Sc2MoO6 [No. 136] by HSE06 -> lattice parameter along the a axis 4.742 angstrom, c-axis length 9.280 angstrom, theoretical density 4.487 g/cm^3, ⟨d_NN⟩ 1.945 angstrom, minimum nearest-neighbour distance 1.896 angstrom
SrPtGa [No. 187], neutral C_{i}, supercell size: 24 atoms by r²SCAN -> N(E) within ~0.4 eV of E_F 0.588 states/eV per atom
SrGeOSe2 [P212121], (100) surface, 9.3 Å film by r2SCAN+rVV10 -> electron affinity χ 3.45 eV
Pb4SeTe3 [No. 47], Bi_{Pb} (site 2 of 3), substitution level 1/16 by GGA-PBEsol (remark: doubtful) -> substitution energy 0.56 eV
Nb8Ru [No. 139], (101) face, 12.3 Å thin film by HSE06 -> N(E) within ~0.2 eV of E_F 0.738 states/eV per atom
LaUW2B8 [No. 38] by GGA-PBEsol -> theoretical density 10.72 g/cm^3, ⟨d_NN⟩ 2.018 angstrom, lattice parameter along the a axis 3.647 angstrom, lattice constant b 7.417 angstrom, c-axis length 9.515 angstrom, average distance between U and its 18 nearest neighbours 2.820 angstrom
Fe3Si4 [No. 12], (001) face, 4.4 Å thin film by r²SCAN (remark: doubtful) -> work function 4.26 eV
La2W3O12 [No. 15], Ru_{W} (4-fold site), substitution level 1/6 by r²SCAN -> substitution energy 6.41 eV
tetragonal zircon BiVO4, Re_{Bi}, substitution level 1/6 by mBEEF -> net μ_spin per cell 2 μB, highest spin moment of any atom 1.720 μB
Sc6N5 [No. 12], neutral V_{N} (site 3 of 3), Sc-rich case, periodic cell with 33 atoms by r²SCAN -> formation energy 0.24 eV
Pt3Cu [No. 123], (110) face, 7.7 Å thin film by r²SCAN -> E_surf 2.02 J/m²
Rb2InBiCl6 [No. 146] by HSE06 -> ΔH_f -1.45 eV/atom
MgFe2O4 [P2/m], Sn substituting for Fe, 1 in 8 by GGA-PBEsol -> lattice parameter along the a axis 5.202 angstrom, lattice constant b 3.122 angstrom, c-axis length 5.240 angstrom, average distance from the impurity site to the 4 nearest atoms 1.980 angstrom, volume change per atom 2.602 %
Ba2ScIrO6 [No. 225], neutral Sc_{i}, supercell size: 30 atoms by r²SCAN -> largest host-atom relaxation distance 2.352 angstrom
YWC2 [No. 62], (110) face, 7.2 Å thin film by LDA -> work function 4.01 eV
MgCdSe2 [Pmc21], neutral Se vacancy (site 1 of 2), 32-atom cell, from the pure elements by BLYP+D3 (remark: doubtful: it includes the strain energy of another functional's geometry) -> formation energy 3.15 eV
NiSe2 [No. 164], 2D form, 5-layer by LDA -> computed energy band gap 0.00 eV
Ca2LaYGa4Si4 [C2/m] by HSE06 -> mean atomic volume 21.6 A^3/atom
Pd2Au2Bi [No. 127], (100) face, 3.6 Å thin film by r2SCAN+SOC -> work function 4.73 eV
MgSc4AgZn2 [No. 166], (11-20) face, 11.9 Å thin film by HSEsol -> N(E) within ~0.2 eV of E_F 0.699 states/eV per atom
beta-TeO3, Lu_{Te}, 25% Lu doping by r²SCAN -> net μ_spin per cell 3 μB, highest spin moment of any atom 0.468 μB
RbCrVCl6, (11-20) film, about 9 Å thick, with I for the outermost Cl by HSE06 -> ionisation energy 6.25 eV
TiCuAl [No. 38], neutral Cu_{Ti} (next to 5 Al, 7 Cu and 4 Ti), supercell size: 36 atoms, reference: pure elements by r²SCAN -> formation energy 1.26 eV
SnGe2Si5 [P-42m] by GGA-PBEsol -> ΔH_f 0.07 eV/atom
TaW2S4Se2 [No. 8] by LDA (remark: doubtful: it includes the strain energy of another functional's geometry) -> ΔH_f -0.98 eV/atom
BeP2 [P41212], (001) surface, 4.2 Å film by MS2 -> electron affinity χ 3.86 eV
Hf2IrCo2, (100) film, about 10 Å thick (on the ordered crystal's own axes) by LDA -> work function 3.38 eV
Ga3P2As [No. 9], (010) face, 17.5 Å thin film by GGA-PBEsol -> computed lowest direct band-gap energy E_dir 1.256 eV
Ca3CuN2O [P4/mmm] by GGA-PBEsol -> lowest ω_opt(Γ) (< 0 if imaginary) 134.4 cm-1
eta2-AlCu [No. 12], neutral V_{Al} (next to 6 Al and 6 Cu), Al-rich case, periodic cell with 30 atoms by rev-vdW-DF2 (remark: doubtful: it includes the strain energy of another functional's geometry) -> formation energy 0.81 eV
TaW5 [No. 12], (100) face, 9.5 Å thin film by HSE06 -> work function 4.06 eV
W2MoGe3Si3 [No. 42], Zn_{Si} (next to 1 Ge, 4 Mo, 4 Si and 1 W), substitution level 1/12 by r2SCAN+SOC -> N(E) within ~0.4 eV of E_F 0.229 states/eV per atom